First-principles data

Compound & System & Functional & Remark & Initial-state O 1s core-level binding energy shift relative to the O average in the defect-free film [eV] & O 1s BE shift (initial state only, same atom, defective minus pristine) [eV] \\
\hline
a-InGaZnO$_4$ (cooling rate 270 K/ps) & O atom (bonded to 1 In and 2 Ga; 3.89 Å from the defect) at interstitial H (charge +1; as a hydroxyl; nearest metals Ga at 2.4 Å, Zn at 2.6 Å, Ga at 2.6 Å, In at 2.7 Å and In at 2.7 Å) & DFT (r2SCAN) & not checked against measurements; a learned potential made the glass; without the cell's charged background, about 0.2 eV higher per unit of positive charge; with the core hole its sign may differ & -0.13 & 0.07 \\